1. GaIn2Sc6Al3N12 [P-1]: DFT (PBEsol) (remark: doubtful) me* 0.47 m₀
2. GaFe5 (100) surface [Cmmm], 3.9 Å slab: r2SCAN+SOC specific surface energy 2.16 J/m2
3. Fe3Al2Si3 [P-1], Hg substituting for Al (15-fold site), 1 in 8: r2SCAN meta-GGA cell length a 4.576 Å, lattice constant b 6.299 Å, c lattice constant 7.486 Å, avg. dopant–NN distance (15 neighbors) 2.830 Å, ΔV/V (per-atom volumes) 1.907 %
4. In2AgNi [Imm2]: HSE06 hybrid DFT (remark: doubtful: it includes the strain energy of another functional's geometry) formation energy per atom -0.08 eV atom⁻¹
5. 2H-TaSe2 [P63/mmc], Ga substituting for Ta, 1 in 8: HSE06+D3(BJ) substitution energy 2.99 eV
6. BaRh4SO7 [Cm], close pair: r2SCAN meta-GGA (remark: doubtful) total magnetic moment per cell 0.130 Bohr magnetons, maximum local spin moment 0.182 Bohr magnetons
7. ReRb2Cl6 (111) surface [Fm-3m], 11.5 Å slab: HSEsol (remark: not the ground state) electron affinity (EA) 3.62 eV
8. HgCd3S2Se2 [R3m], lithium at the mercury position, site fraction 1/4: HSE06 hybrid DFT calculated widest band gap in the vicinity of the Fermi level 1.511 eV, calculated E_LUMO − E_HOMO 0.000 eV